PBE+D3 predicts that a sheet of SiS2 has an electron affinity of 3.17 eV. r2SCAN meta-GGA gives a sheet of GeCr2SiTe6 in R3 (2 layers) an electron affinity of 4.51 eV. DFT-LDA gives a 2D sheet of WSSe in R3m (3 layers) (remark: doubtful) an electron affinity of 5.34 eV. PBE0@PBE gives a 2D sheet of P-aurous bromide (3 layers) an electron affinity of 2.92 eV. r2SCAN meta-GGA predicts that the (11-20) ordered Cd0.5Hg0.5Te surface in R3m (9.2 Å film) has an electron affinity of 4.00 eV. SCAN gives the (11-20) Ga2AlAsSb2 surface in P3m1 (4.2 Å film) an electron affinity of 3.73 eV. DFT (PBEsol) predicts that the (100) surface of MgZn2Te3 in Imm2 (4.4 Å film) has an electron affinity of 2.99 eV. r2SCAN meta-GGA gives the (11-20) ordered Mg0.75Zn0.25O surface in R-3m (4.5 Å film) an electron affinity of 3.26 eV. r2SCAN meta-GGA gives the (010) MgZn2O3 surface in Cmc21 (17.0 Å film) an electron affinity of 4.26 eV. In experiments on the (110) surface of GaSb (F-43m), the electron affinity is 4.06 eV (single crystal, (110) face, photoelectric threshold minus gap). DFT-LDA predicts that the (110) cubic gallium(III) antimonide surface (8.6 Å film) has an electron affinity of 4.25 eV. DFT-LDA predicts that the (010) ordered PbZr0.5Ti0.5O3 surface in Amm2 (8.0 Å film) has an electron affinity of 3.09 eV. HSE06@PBE predicts that the (11-20) Cd2HgS2Se surface in P3m1 (6.4 Å film) has an electron affinity of 4.23 eV. PBE+D3(BJ) predicts that a sheet of Bi3SbTe6 in Pm (1 layer) has an electron affinity of 4.30 eV. HSE06@PBE predicts that a sheet of Ga2TeSe in P-3m1 (1 layer) (remark: doubtful) has an electron affinity of 3.86 eV. DFT (PBEsol) predicts that the (10-10) ordered Hf0.5Zr0.5C surface in R-3m (3.8 Å film) has an electron affinity of 3.25 eV. DFT (PBE) gives the (11-20) ordered Sc0.5In0.25Al0.25N surface in P3m1 (6.9 Å film) an electron affinity of 2.92 eV. DFT (PBE) predicts that a 2D sheet of GeCrTe3 has an electron affinity of 4.60 eV. DFT (PBEsol) predicts that the (001) SrLaI4 surface in C2/c (12.4 Å film) has an electron affinity of 2.30 eV. HSE06@PBE predicts that the (001) silver diphosphide surface in P21/c (14.2 Å film) (remark: doubtful: the step to a band edge, which was taken from another method's bands, may not hold here) has an electron affinity of 4.97 eV. PBE+D3(BJ) predicts that a 2D sheet of HfSSe in P3m1 (1 layer) has an electron affinity of 4.97 eV. DFT (PBE) gives the (100) rutile germanium(IV) oxide surface (11.2 Å film) an electron affinity of 6.45 eV. DFT-LDA predicts that the (110) chalcopyrite silver gallium ditelluride surface (11.1 Å film) has an electron affinity of 4.24 eV. Experiment gives TiO2 (phase not stated) an electron affinity of 4.2 eV (approximate, solar cell photoanode). HSE06 hybrid DFT gives the (010) face of brookite (titanium(IV) oxide) (13.8 Å film) an electron affinity of 5.02 eV. When CuI (F-43m) is measured, the electron affinity is 2.1 eV. HSE06+D3(BJ) predicts that the (110) gamma-copper monoiodide surface (6.3 Å film) has an electron affinity of 3.73 eV.